Formula, Symmetry, System, Method, Remark, Result
a shorted capacitor of wurtzite Al0.67Sc0.33N (0001) between Ti-ended TiN(111) electrodes, -, "8 cation planes thick, ordered alloy with zigzag chains of the rarer cation, at -2% biaxial strain, rock-salt TiN strained to fit the film, abrupt single-domain model", TASK on r²SCAN+rVV10 geometries, not checked against measurements; the electrode is strained by up to 7.5%, out-of-plane electric field in the film (negative if it opposes the polarization) 7.2 MV/cm
elementary step cyclo[C(CHCH2)CCHCHCH]* + O* -> cyclo[C(CHCH2)CCCHCH]* + OH* on the Ru(10-15) surface, -, -, harmonic transition-state theory on r²SCAN+rVV10//rev-vdW-DF2, "the same calculation in rev-vdW-DF2 missed its lab check on barriers; the barrier may be too low, as DFT didn't follow the whole path", "log10 of the forward rate constant in s⁻¹ (200 °C, per site at unit coverages) -4.5; log10 of the forward rate constant in s⁻¹ (300 °C, per site at unit coverages) -1.5; log10 of the forward rate constant in s⁻¹ (400 °C, per site at unit coverages) 0.7; log10 of the backward rate constant in s⁻¹ (300 °C, per site at unit coverages) 2.3"
monoclinic ZrO2, "P21/c, #14", "H at an interstitial site, q = +1, n_def = 1 × 10²⁰ cm⁻³, no scattering by free carriers", PBEsol (partly with r²SCAN force constants) + T-matrix and Boltzmann transport, the same calculation in r2SCAN missed its lab check on dopants that give free carriers; the defect's scattering is probably a little low; the host's anharmonic force constants fit less well than usual, mean phonon-defect scattering rate from the force-constant change alone (1.5 THz) 0.36 ns⁻¹; mean phonon-defect scattering rate from the force-constant change alone (2 THz) 1.0 ns⁻¹; mean phonon-defect scattering rate from the force-constant change alone (3 THz) 6.8 ns⁻¹; mean phonon-defect scattering rate from the force-constant change alone (4 THz) 24 ns⁻¹; mean phonon-defect scattering rate from the force-constant change alone (6 THz) 45 ns⁻¹; mean phonon-defect scattering rate from the force-constant change alone (8 THz) 57 ns⁻¹
"aqueous conversion of [La(C2H3O2)(H2O)8]²⁺ (tricapped trigonal prismatic, singlet, ligand bound by 1 carboxyl O) to [La(C2H3O2)(H2O)7]²⁺ (dodecahedral, singlet, ligand bound by 1 carboxyl O)", -, "balanced by liquid water; ligand, in any protonation state: acetate", LC-ωPBE-D3(BJ)/SMD//B3LYP-D4 with no outer waters, not checked against measurements, standard Gibbs energy change at 25 °C -0.1 kJ/mol
RuO2Br⁺ + Br + 2e⁻ channel in electron ionization of gaseous RuO2Br2, -, -, PBE0-D3(BJ)//ωB97X-D3(BJ), not checked against measurements; a ground state's spin is unsure, thermochemical threshold energy at 0 K 12.15 eV
Zn5Sr, "P6/mmm, #191", r2SCAN-optimized geometry, HSE06, -, mean Fermi velocity 10.1 ×10⁵ m/s
formation of 2 SiH2* from adsorbed SiH2SiH2 on the Si-terminated (011) facet of PtSi (axis lengths c > a > b), -, -, rev-vdW-DF2, -, Si-Si distance in the transition state (breaking bond) 3.57 Å; magnitude of the transition state's imaginary frequency (rigid slab) 99 cm-1; net Bader charge on the adsorbate in the transition state 0.71 e; zero-point correction to the forward barrier -0.02 eV
full-Heusler Ni2HfSn, Fm-3m, -, r²SCAN + Boltzmann transport with electron-phonon scattering, this method missed its lab check on Hall coefficients for a constant mean free path, ordinary weak-field Hall coefficient at 295 K (negative if electron-like) 3.20 ×10⁻¹⁰ m³/C; phonon-limited Hall mobility at 295 K 8.6 cm²/(V s)
amorphous oxide of In and Zn in the atomic ratio 1:3, -, "13 O atoms (those within 4 Å of the defect) at an O vacancy holding one H (charge +1; as H on metal; the missing O was bonded to 1 In and 3 Zn; nearest metals Zn at 2.0 Å, Zn at 2.0 Å, In at 2.4 Å, Zn at 2.4 Å and Zn at 3.2 Å)", r2SCAN, "not checked against measurements; a learned potential made the glass; without the cell's charged background, about 0.2 eV higher per unit of positive charge", mean initial-state O 1s binding-energy shift (relative to the same atoms without the defect) 0.10 eV
amorphous oxide of In and Ga in the atomic ratio 2:1, -, "In atom (neighbours O at 2.05, 2.12, 2.15 and 2.24 Å; nearest metal Ga at 3.06 Å; 1.89 Å from the defect) with the most spin in its sphere at an O vacancy (charge +1; the missing O was bonded to 4 In; nearest metals In at 1.9 Å, In at 2.1 Å, In at 2.3 Å, In at 2.5 Å and Ga at 3.4 Å)", LAK on r²SCAN geometries, not checked against measurements; a learned potential made the glass; it may ionize in a larger cell; the isotropic part lacks core polarization; this form is never the stable one in HSE06, isotropic ¹¹⁵In hyperfine coupling 1427 MHz; principal ¹¹⁵In hyperfine value (smallest in size) 1389 MHz; principal ¹¹⁵In hyperfine value (middle in size) 1390 MHz; principal ¹¹⁵In hyperfine value (largest in size) 1503 MHz
"missing O atom with H added, near the boundary of amorphous HfO2 on amorphous InGaZnO4", -, at a depth of 5.7 Å in amorphous HfO2 from interface 1, r2SCAN, one site in one model; a lower structure may be missing; the passivant doesn't stay bonded at the defect; includes a wider rearrangement of the stack; not checked against measurements, binding energy (positive if bound) relative to a free H atom (Fermi level at the VBM of amorphous InGaZnO4) 4.97 eV; binding energy (positive if bound) relative to a free H atom (Fermi level at mid-gap of amorphous InGaZnO4) 4.22 eV; binding energy (positive if bound) relative to a free H atom (Fermi level at the CBM of amorphous InGaZnO4) 3.46 eV
"4H-SiC(0001), with one H on each top Si atom, after adsorbing 6.1 HCl per nm²", -, 0.98 nm² surface cell, r²SCAN+rVV10, "a rebuilt layer, which a real surface needn't reach; on the hexagonally stacked one of this polytype's two terraces", mean Bader charge before the modification (lifted surface Si bonded to 2 Cl of the added atoms) 2.87 e; mean Bader charge after the modification (lifted surface Si bonded to 2 Cl of the added atoms) 2.93 e; mean length of the intact back bonds to C before the modification (lifted surface Si bonded to 2 Cl of the added atoms) 1.879 Å; mean length of the intact back bonds to C after the modification (lifted surface Si bonded to 2 Cl of the added atoms) 1.847 Å
N vacancy near the interface of a SiO2 layer on the polar faces of GaN, -, "1.3 Å into the GaN from interface 1 (Ga-face (0001) GaN against SiO2), site bonded to 4 Ga", HSE06, one site in one model; the defect moves or rebonds away from this site; includes a wider rearrangement of the stack; this method missed its lab check, transition level above valence band of GaN (+1/0) 2.79 eV; transition level below conduction band of GaN (+1/0) 0.42 eV; transition level above valence band of amorphous SiO2 (+1/0) 3.82 eV; transition level below conduction band of amorphous SiO2 (+1/0) 3.65 eV; transition level above valence band of GaN (0/-1) 3.03 eV; transition level below conduction band of GaN (0/-1) 0.18 eV
gas-phase dissociative ionization e⁻ + Si(iBu)Cl3 → Si(iBu)Cl2 + Cl⁺ + 2 e⁻, -, -, PBE0-D3(BJ)//ωB97X-D3(BJ), not checked against measurements, thermochemical threshold energy at 0 K 17.62 eV
amorphous Ga-Zn oxide (Ga:Zn = 2:1), -, "Ga atom (neighbours O at 1.84, 1.85, 1.85 and 1.90 Å; nearest metal Ga at 3.03 Å; 4.43 Å from the defect) at an O vacancy (charge +1; the missing O was bonded to 3 Ga; nearest metals Ga at 1.5 Å, Ga at 2.0 Å, Ga at 2.9 Å, Zn at 3.4 Å and Ga at 3.5 Å)", HSE06 on r²SCAN geometries, a learned potential made the glass; this form is never the stable one in HSE06, net s spin on the atom (in its PAW sphere) 0.002 electrons; net p spin on the atom (in its PAW sphere) 0.004 electrons; net d spin on the atom (in its PAW sphere) 0.002 electrons
a-TiO2 (4.1 OH/nm²), -, "reaction O-H* + Ru(EtCp)2 → O-Ru(EtCp)* + EtCpH (Ru(EtCp)2 = bis(ethylcyclopentadienyl)ruthenium) at a full inhibitor layer of 3-hexyne (bound by hexyne + H* → C6H11*; 2.7 per nm²), less one molecule per cell,, 1.46 nm² supercell", rev-vdW-DF2//r²SCAN+rVV10, not checked against measurements; an unconfirmed saddle; one patch of a glass that a learned potential made, "transition-state energy (relative to the separated reactants) 1.23 eV; activation barrier (from the adsorbed state) 2.18 eV; shift of the transition-state energy by the inhibitor (inhibited less uninhibited surface, each at its best site) 0.77 eV"
the reaction CH3CH2CH* → CH3CH2C* + H* on Pt(111), -, -, RPBE//rev-vdW-DF2, not checked against measurements, reaction energy (each species adsorbed separately) -0.75 eV
amorphous InGaZnO4, -, "O atom (bonded to 1 In and 2 Ga; 1.70 Å from the defect) at interstitial H (charge +1; as a hydroxyl; nearest metals Ga at 2.5 Å, Zn at 2.5 Å, Zn at 2.7 Å, Ga at 2.8 Å and Ga at 3.0 Å)", r2SCAN, such values missed their lab check; a learned potential made the glass; includes a lasting rearrangement of the glass, quadrupole coupling C_Q of ¹⁷O -4.77 MHz; field-gradient asymmetry η 0.57
alpha-Al2O3, R-3c, "Ge on Al's site next to a vacancy of O, charge 0, spin 1/2, about C1 symmetry, nucleus: Al with 5 O at 1.82 to 1.98 Å, 3.18 Å from the atom with the most spin", DD-PBE0 on HSE06 geometries, -, quadrupole coupling eQVzz/h of ²⁷Al 3.96 MHz; net spin on the atom (in its Voronoi cell) 0.107 electrons
the gas-phase ion-pair formation e⁻ + GeMe3(NC4H8) → GeMe3⁻ + NC4H8⁺ (rearranged) + e⁻, -, ligand: pyrrolidino, B2GP-PLYP-D3(BJ)//ωB97X-D3(BJ), not checked against measurements, thermochemical threshold energy at 0 K 7.31 eV
Pt2Si, I4/mmm, Si on Pt's site paired with one Pt vacancy, r²SCAN + transition-state theory with r²SCAN vibrations, this method missed its lab check on diffusion in compounds; a lower path may exist, log10 of the defect's own diffusion coefficient in cm²/s at 300 °C (in the basal plane) -10.3
MoO(CH3)Cl2* dissociation to Mo(CH3)Cl2* + O* at the (110) surface of molybdenum, -, -, RPBE//rev-vdW-DF2, this method puts whole depositions too far uphill; a bond is so stretched that an adsorbate may be little more than its pieces, reaction energy (each species adsorbed separately) -0.13 eV
interstitial O near the a-Al2O3/a-InGaZn4O7 interface, -, "7.0 Å into the amorphous InGaZn4O7 from interface 2, bonded to 1 In + 3 Zn at charge +2, bonded to 1 Ga + 2 In + 1 Zn at charge -2", TASK, one site in one model; the defect moves or rebonds away from this site; not converged with the cell's size; the same calculation in HSE06 missed its lab check, effective correlation energy U (charge -1) -0.26 eV
Ni(iPr-amd)2 adsorbed on Al/Ni-terminated NiAl(110), -, "iPr-amd: N,N'-diisopropylacetamidinate", rev-vdW-DF2, this method missed its lab check, "adsorption energy (negative if bound) -2.07 eV; formation energy (against Ni(s), CH4(g), NH3(g) and H2(g)) 12.92 eV"
the transition state for diffusion of N into the Ir(100) surface, -, "1.7 N atoms/nm², between its most stable site up to 2.15 Å deep and that 2.15 to 4.3 Å deep", rev-vdW-DF2, "the real surface reconstructs, unlike this one; the saddle leads to a state with a displaced host atom", vibrational frequency of N in the fixed host (lower of two modes across the path) 557 cm⁻¹; vibrational frequency of N in the fixed host (higher of two modes across the path) 643 cm⁻¹
amorphous InGaZnO_x (In/Ga/Zn molar ratio 2/2/1), -, "O atom (bonded to 1 In, 1 Ga and 1 Zn at 1.82 to 2.24 Å), quenched structure 1, no defects", HSE06 on r²SCAN geometries, such values missed their lab check; a learned potential made the glass, quadrupole coupling C_Q of ¹⁷O 6.69 MHz
H2Se adsorbed on amorphous HfO2 with 6.7 OH per nm², -, "coverage 0.84 per nm², intact", ωB97M-V//r²SCAN+rVV10, "not checked against measurements; one small patch, and a learned potential made the glass", adsorption energy (negative if bound) -0.65 eV
a free-standing (010) film of 6 cation layers cut from monoclinic (P21/c) Hf0.5Zr0.5O2, -, "Hf and Zr in alternate planes, with 2 × (O replaced by 2 F) on each face per 27 Å² cell", HSE06 on r²SCAN+rVV10 geometries, not checked against measurements; the k-mesh can miss a band edge, "electron affinity (from the bulk band edge, mean of both faces) 4.54 eV"
(111)-oriented polar orthorhombic Hf0.5Zr0.5O2 (space group Pca2_1) between short-circuited (0001)-oriented ruthenium electrodes, -, "6 cation planes thick, ordered alloy, hcp Ru strained to fit the film, abrupt single-domain model, polarization counted from cubic fluorite, with 1/2 O added and 1/2 H added for each outermost cation at its top interface, at the bottom electrode", LDA on r²SCAN+rVV10 geometries, the same calculation in r2SCAN+rVV10 missed its lab check; includes any change in the interface's bonding, change in the electron barrier on polarization switching (pointing away from the electrode minus toward it) -0.08 eV
a-SiO2 (4.1 Si-CH3/nm²), -, "O atom (in C11H20O2; bonded to C, and to Si of the surface; accepting an H bond from O) of reacted 2,2,6,6-tetramethyl-3,5-heptanedione (enol) (turned into C12H23O2 (with CH3 from the slab, on Si)), surface coverage 0.34 nm⁻²", r²SCAN ΔSCF on r²SCAN+rVV10 geometries, "its lab check passed, but had no case like this; one small patch, and a learned potential made the glass; other products may be lower", "core-level O 1s binding energy (from the vacuum level of the adsorbate-free surface, calibrated to one measured line) 537.12 eV; core-level O 1s binding-energy shift (relative to the substrate's own line) -0.22 eV; initial-state part of the O 1s shift (relative to the substrate's own line) 0.03 eV; final-state (screening) part of the O 1s shift (relative to the substrate's own line) -0.25 eV"
"12.5% Ce-substituted polar orthorhombic HfO2 (space group Pca21), clustered dopant configuration", -, "zero stress, Hf28Ce4O64 supercell, single domain, axis 1 ∥ long axis, axis 3 ∥ P (fluorite reference)", r²SCAN+rVV10, not checked against measurements, elastic constant C44 92 GPa; elastic constant C55 88 GPa; elastic constant C66 124 GPa
gas-phase dissociative electron attachment e⁻ + Hdmap → (CH3)2NCH2CHCH3 + OH⁻, -, parent molecule: 1-dimethylamino-2-propanol, PBE0-D3(BJ)//ωB97X-D3(BJ), not checked against measurements, thermochemical threshold energy at 0 K 2.39 eV